According to r2SCAN+rVV10, monoclinic Hf0.5Zr0.5O2 (P21/c) alloyed with Ce at 6.25% of the metal sites (film constrained in plane to the (001) net of the polar phase, biaxially strained by +3%, own lowest-energy orientation, alloy modeled by one Hf15Zr15Ce2O64 SQS) (remark: not checked against measurements) has a calculated band gap (counting any defect levels) of 2.44 eV.